Computed values

| crystal | space group | system | method | remark | result |
|---|---|---|---|---|---|
| orthorhombic GeS | - | vanadium atom occupying a Ge lattice site, 1/16 substitution | HSE06 | - | calculated energy gap between occupied and unoccupied states 1.701 eV; net spin magnetic moment per cell 3 μ_B; maximum spin magnetic moment on a single atom 2.517 μ_B |
| Ir3Co4Pt(110) slab | P4mm | 3.7 Å slab | HSE06 | - | E_vac − EF 4.89 eV |
| V6Ge2P | P31m | neutral Ge antisite on the vanadium site (13-fold site), 27-atom host supercell, chemical potentials taken from the elemental phases | OFR2 | doubtful: it includes the strain energy of another functional's geometry | E_form 2.02 eV |
| HfTiAsP | P63mc | neutral As vacancy, 32-atom cell, from the pure elements | MACE-MPA-0 (machine-learned potential) | - | E_form 3.21 eV |
| CsTaI6 | C2/c | - | r²SCAN | - | cell parameter a 13.86 Å; unit-cell edge length b 7.277 Å; c-axis length 14.06 Å |
| ScZr3Rh12 | P4/mmm | neutral Zr antisite on the Rh site (site 4 of 5), 32-atom supercell | r²SCAN+D3(BJ) | - | average DOS within approximately ±0.4 eV of the Fermi level 0.745 states/eV per atom |
| Ta2TiNb3Pt2 | C2 | - | vdW-DF-C09 | - | average DOS within approximately ±0.4 eV of the Fermi level 0.882 states/eV per atom |
| Ta3Mo8(110) slab | C2/m | 8.3 Å slab | PBEsol | - | E_vac − EF 4.12 eV |
| PdNi2Si2 | P4/mbm | neutral Ni vacancy, 30-atom cell | r²SCAN | - | mean outward displacement of first-shell atoms from the defect site -0.028 Å; maximum host-atom displacement 0.062 Å |
| Hf3TaS7Se | P3m1 | neutral S monovacancy (site 4 of 7), 36-atom host supercell, chemical potentials taken from the elemental phases | rVV10 | - | E_form 2.68 eV |
| Sr3TiAl2O9 | P-3m1 | - | PBEsol | doubtful: the average over energy may be far from the value at the Fermi level itself, and can even change the other way | average DOS within approximately ±0.4 eV of the Fermi level 0.556 states/eV per atom |
| PdAl2(110) slab | Fm-3m | 10.4 Å slab | HSE06 | - | E_vac − EF 4.51 eV |
| MgLaRu2Ge2 | P4mm | neutral Ge antisite on the Ru site, 24-atom host supercell, chemical potentials taken from the elemental phases | MS1 | doubtful: it includes the strain energy of another functional's geometry | E_form 2.00 eV |
| cubic perovskite BaNbO3 | Pm-3m | Ge substituting for Nb, 1 in 8 | r²SCAN | doubtful | average DOS within approximately ±0.4 eV of the Fermi level 0.269 states/eV per atom |
| Ti3Fe8Al | P3m1 | Mn substituting for Ti (next to 1 Al, 12 Fe and 3 Ti), 1 in 9 | optPBE-vdW | doubtful | average DOS within approximately ±0.4 eV of the Fermi level 1.015 states/eV per atom; spin polarisation near the Fermi level 1.46 %; net spin magnetic moment per cell 37.88 μ_B; maximum spin magnetic moment on a single atom 3.240 μ_B |
| MgLaRu | P-62m | (10-10) surface, 18.8 Å film | r²SCAN | - | average DOS within approximately ±0.2 eV of the Fermi level 0.442 states/eV per atom |